DFT results

According to scalar-relativistic r2SCAN, an isolated C⁰–Sc⁰ atom pair (lowest electronic state found, classical scattering, repulsive part of the potential, C projectile on a stationary Sc target, lab-frame energy) (remark: not checked against measurements) has a cross-section for nuclear stopping at an energy of 127 eV of 80.7 eV Å², a cross-section for nuclear stopping at an energy of 380 eV of 140 eV Å², a cross-section for nuclear stopping at an energy of 1267 eV of 198 eV Å² and a cross-section for nuclear stopping at an energy of 3802 eV of 233 eV Å².

According to scalar-relativistic r2SCAN, an isolated Nb⁰–Ru⁰ atom pair (lowest electronic state found, classical scattering, repulsive part of the potential, Nb projectile on a stationary Ru target, lab-frame energy) (remark: not checked against measurements) has a cross-section for nuclear stopping at an energy of 192 eV of 416 eV Å², a cross-section for nuclear stopping at an energy of 576 eV of 851 eV Å², a cross-section for nuclear stopping at an energy of 1919 eV of 1680 eV Å² and a cross-section for nuclear stopping at an energy of 5758 eV of 2670 eV Å².

According to scalar-relativistic r2SCAN, an isolated Sc⁰–Rb⁰ atom pair (lowest electronic state found, classical scattering, repulsive part of the potential, Sc projectile on a stationary Rb target, lab-frame energy) (remark: not checked against measurements) has a cross-section for nuclear stopping at an energy of 153 eV of 300 eV Å², a cross-section for nuclear stopping at an energy of 458 eV of 526 eV Å², a cross-section for nuclear stopping at an energy of 1526 eV of 866 eV Å² and a cross-section for nuclear stopping at an energy of 4578 eV of 1250 eV Å².

At the scalar-relativistic r2SCAN level, an isolated pair of neutral As and Tl atoms (lowest electronic state found, classical scattering by the repulsive part of the potential, As striking Tl at rest, by laboratory energy) (remark: not checked against measurements) shows a cross-section for nuclear stopping at an energy of 137 eV of 264 eV Å², a cross-section for nuclear stopping at an energy of 410 eV of 519 eV Å², a cross-section for nuclear stopping at an energy of 1367 eV of 993 eV Å² and a cross-section for nuclear stopping at an energy of 4100 eV of 1640 eV Å².

At the scalar-relativistic r2SCAN level, an isolated O⁰–Ni⁰ atom pair (lowest electronic state found, classical scattering, repulsive part of the potential, Ni projectile on a stationary O target, lab-frame energy) (remark: not checked against measurements) shows a cross-section for nuclear stopping at an energy of 467 eV of 320 eV Å², a cross-section for nuclear stopping at an energy of 1401 eV of 557 eV Å², a cross-section for nuclear stopping at an energy of 4669 eV of 934 eV Å² and a cross-section for nuclear stopping at an energy of 14006 eV of 1240 eV Å².

According to scalar-relativistic r2SCAN, an isolated C⁰–Pt⁰ atom pair (lowest electronic state found, classical scattering, repulsive part of the potential, Pt projectile on a stationary C target, lab-frame energy) (remark: not checked against measurements) has a cross-section for nuclear stopping at an energy of 1724 eV of 484 eV Å², a cross-section for nuclear stopping at an energy of 5173 eV of 914 eV Å², a cross-section for nuclear stopping at an energy of 17242 eV of 1550 eV Å² and a cross-section for nuclear stopping at an energy of 51726 eV of 2180 eV Å².

At the scalar-relativistic r2SCAN level, an isolated Ni⁰–Zr⁰ atom pair (lowest electronic state found, classical scattering, repulsive part of the potential, Ni projectile on a stationary Zr target, lab-frame energy) (remark: not checked against measurements) shows a cross-section for nuclear stopping at an energy of 164 eV of 286 eV Å², a cross-section for nuclear stopping at an energy of 493 eV of 554 eV Å², a cross-section for nuclear stopping at an energy of 1643 eV of 1070 eV Å² and a cross-section for nuclear stopping at an energy of 4930 eV of 1690 eV Å².

At the scalar-relativistic r2SCAN level, an isolated V⁰–Co⁰ atom pair (lowest electronic state found, classical scattering, repulsive part of the potential, V projectile on a stationary Co target, lab-frame energy) (remark: not checked against measurements) shows a cross-section for nuclear stopping at an energy of 186 eV of 266 eV Å², a cross-section for nuclear stopping at an energy of 559 eV of 503 eV Å², a cross-section for nuclear stopping at an energy of 1864 eV of 926 eV Å² and a cross-section for nuclear stopping at an energy of 5593 eV of 1450 eV Å².